DFT results

crystal & system & functional & remark & result \\
\hline
2×1-reconstructed silicon (100) surface with each dimer capped by one OH and one H, every OH at the same end along the row & reaction O-H* + SiH(NMe2)3 → O-SiH(NMe2)2* + HNMe2 (first ligand exchange), 1.18 nm² cell & r2SCAN+rVV10 & its k-points omit Γ, so the gap may be too wide & calculated HOMO–LUMO gap of the thin slab before reaction (including surface states) 1.55 eV; calculated HOMO–LUMO gap of the thin slab at the TS (including surface states) 1.50 eV; calculated thin-slab Eg including surface states after reaction and desorption of any gaseous byproduct 1.54 eV \\
reaction AlCl3F(a) → AlCl2F(a) + Cl(a) on Al-terminated γ-TiAl(110) & - & harmonic transition-state theory on optB88-vdW//rev-vdW-DF2 & the same calculation in rev-vdW-DF2 missed its lab check on barriers & lg(k_fwd/s⁻¹) at 200 °C 12.4; lg(k_fwd/s⁻¹) at 300 °C 12.4; lg(k_fwd/s⁻¹) at 400 °C 12.4; log10 kb (s⁻¹ per site, unit coverages) at 300 °C 10.1 \\